Calculated properties

- a shorted capacitor of wurtzite Al0.67Sc0.33N (0001) between Mo(110) electrodes, 8 cation planes thick, ordered alloy with zigzag chains of the rarer cation, bcc Mo strained to fit the film, abrupt single-domain model, with Pt in place of the metal of the electrode's first plane at its top interface, polarized toward the top interface, planes counted from the interface that the polarization points away from: r2SCAN+rVV10 (remark: not checked against measurements; an electrode reconstructed) out-of-plane component of the cation–anion relative polar displacement for cation layer 7 0.52 Å, out-of-plane component of the cation–anion relative polar displacement for cation layer 8 0.57 Å
- (0001)-oriented wurtzite-type AlN between Ru(0001) electrodes at zero bias, 8 cation planes thick, hcp Ru strained to fit the film, abrupt single-domain model, with 1 N added for each outermost cation at its top interface, polarized toward the top interface, planes counted from the interface that the polarization points away from: r2SCAN+rVV10 (remark: not checked against measurements) out-of-plane component of the cation–anion relative polar displacement for cation layer 7 0.59 Å, out-of-plane component of the cation–anion relative polar displacement for cation layer 8 0.59 Å
- tetragonal KNbO3(001) thin film (space group P4mm) with silver (001) top and bottom electrodes shorted together, 17 cation planes thick, ending in NbO2, fcc Ag strained to fit the film, started as one domain, polarity named as it started, planes counted from the interface that the polarization points away from: r2SCAN+rVV10 (remark: not checked against measurements; the film split into two opposed domains, so its polarization and field are only means) out-of-plane component of the cation–anion relative polar displacement for cation layer 7 0.12 Å, out-of-plane component of the cation–anion relative polar displacement for cation layer 8 0.06 Å, out-of-plane component of the cation–anion relative polar displacement for cation layer 9 0.05 Å, out-of-plane component of the cation–anion relative polar displacement for cation layer 10 0.01 Å, out-of-plane component of the cation–anion relative polar displacement for cation layer 11 -0.04 Å, out-of-plane component of the cation–anion relative polar displacement for cation layer 12 -0.05 Å
- MFM capacitor at 0 V (ferroelectric: Pca21 Hf0.5Zr0.5O2 (001), both electrodes: Si-terminated CoSi2 (001)), 8 cation planes thick, ordered alloy, fluorite-type CoSi2 strained to fit the film, abrupt single-domain model, polarization counted from cubic fluorite, with 1/2 O added and 1/2 H added for each outermost cation at its top interface, polarized away from the top interface, planes counted from the interface that the polarization points away from: r2SCAN+rVV10 (remark: not checked against measurements; the electrode is strained by up to 5.1%; an electrode reconstructed) out-of-plane component of the cation–anion relative polar displacement for cation layer 7 0.25 Å